Calculations on the point defect Sb<sub>P</sub> (site 3 of 3) in Ca<sub>2</sub>AgCu<sub>3</sub>P<sub>4</sub> (space group P-4m2) (25% Sb) with r2SCAN yield an electronic density of states near the Fermi level (within about 0.4 eV) of 0.327 states/eV per atom.
With HSE06, we obtain for the point defect H<sub>i</sub><sup>0</sup> in Zr<sub>2</sub>TiC<sub>3</sub> (space group I4/mmm) (30-atom cell) an electronic density of states near the Fermi level (within about 0.4 eV) of 0.119 states/eV per atom.
Calculations on a substitutional vanadium impurity at the Mo site (site 6 of 7) in Ti<sub>3</sub>Mo<sub>13</sub> (space group Amm2) (1 in 26) with HSE06 yield an electronic density of states near the Fermi level (within about 0.4 eV) of 0.546 states/eV per atom.
With PBEsol, we obtain for the UPdSn (10-10) surface (space group P6<sub>3</sub>/mmc) (8.5 Å film) an average nearest-neighbour interatomic distance of 2.782 angstrom, a slab thickness between the outermost nuclei of 7.150 angstrom and a min. internuclear distance of 2.697 angstrom.
Calculations on the point defect Cu<sub>Rh</sub> in MoIr<sub>2</sub>Rh (space group Cmcm) (1 in 8) with vdW-DF-cx yield an electronic density of states near the Fermi level (within about 0.4 eV) of 0.722 states/eV per atom.
Calculations on Pd<sub>4</sub>Cu<sub>3</sub>Sn<sub>2</sub> (space group C2/m) with r2SCAN yield an average distance d<sub>avg</sub> from Sn to the 12 nearest atoms of 2.781 angstrom.
With r2SCAN, we obtain for La<sub>2</sub>Au<sub>4</sub>CuGa<sub>3</sub> (space group P-4m2) an electronic density of states near the Fermi level (within about 0.4 eV) of 0.521 states/eV per atom.
With r2SCAN, we obtain for SrY<sub>2</sub>Te<sub>4</sub> (space group Cmcm) a computed widest band gap in the vicinity of the Fermi level of 0.842 eV and a computed ε(lowest unoccupied) − ε(highest occupied) of 0.842 eV.
With SCAN, we obtain for CsRhSe<sub>2</sub> (space group R3m) a computed bandgap of 1.2 eV.
Calculations on the Hg<sub>3</sub>Zn<sub>2</sub>Te<sub>5</sub> (11-20) surface (space group R3m) (4.5 Å film) with HSE06 yield an average nearest-neighbour interatomic distance of 2.657 angstrom, a slab thickness between the outermost nuclei of 2.923 angstrom and a min. internuclear distance of 2.581 angstrom.
Calculations on a film with its surfaces parallel to the (110) planes of Ga<sub>2</sub>NP (about 9 Å thick (on the ordered crystal's own axes), with Sb for the outermost P) with r2SCAN yield an electron affinity (EA) of 3.7 eV.
Calculations on the point defect Se<sub>Cl</sub> (site 2 of 2) in InClBr<sub>2</sub> (space group P1) (1 in 8) with r²SCAN+D3(BJ) yield a ΔE<sub>sub</sub> of 2.4 eV.
Calculations on the ScSbSe (110) surface (space group P4/nmm) (8.0 Å film) with r²SCAN+rVV10 yield an electronic density of states near the Fermi level (within about 0.2 eV) of 0.505 states/eV per atom.
With PBEsol, we obtain for Se substituting for Te in a sheet of WTe2 (7.14% Se) (remark: doubtful) an electron affinity (EA) of 3.6 eV.
With HSE06, we obtain for the (10-10) surface of Nb2IrAl3 (space group P63/mmc) (4.5 Å film) (remark: doubtful: it includes the strain energy of another functional's geometry) a surface energy per unit area of 2.1 J/m^2.
Calculations on the point defect Fe<sub>Mn</sub> in Sr<sub>2</sub>MnS<sub>2</sub>F<sub>2</sub> (space group P-4m2) (1 in 4) with HSE06 (remark: doubtful: it includes the strain energy of another functional's geometry) yield a ΔE<sub>sub</sub> of 0.8 eV.